| Formula | Symmetry | System | Method | Result |
|---|---|---|---|---|
| cubic SrTiO₃ | - | Er dopant on a Ti site | DFT (r2SCAN) | nearest-neighbour Er–O distance, charge state +1 2.10 angstrom; Δr(Er) from the lattice site, q = +1 0.12 angstrom; nearest-neighbour Er–O distance, charge state -1 2.11 angstrom; Δr(Er) from the lattice site, q = -1 0.00 angstrom |
| ferroelectric LiNbO₃ | - | Er dopant on a Li site | DFT (r2SCAN) | nearest-neighbour Er–O distance, charge state +2 2.14 angstrom; Δr(Er) from the lattice site, q = +2 0.27 angstrom; nearest-neighbour Er–O distance, charge state +1 2.11 angstrom; Δr(Er) from the lattice site, q = +1 0.29 angstrom |
| rhombohedral YOF | R-3m | Er on Y's site | DD-RSH-CAM | nearest-neighbour Er–O distance, charge state 0 2.27 angstrom; Δr(Er) from the lattice site, q = 0 0.00 angstrom; nearest-neighbour Er–O distance, charge state -1 2.27 angstrom; Δr(Er) from the lattice site, q = -1 0.06 angstrom; nearest-neighbour Er–O distance, charge state -2 2.26 angstrom; Δr(Er) from the lattice site, q = -2 0.13 angstrom |
| tetragonal PbTiO₃ | P4mm | Er dopant on a Pb site | DD-RSH-CAM | nearest-neighbour Er–O distance, charge state +1 2.33 angstrom; Δr(Er) from the lattice site, q = +1 0.13 angstrom; nearest-neighbour Er–O distance, charge state 0 2.31 angstrom; Δr(Er) from the lattice site, q = 0 0.16 angstrom |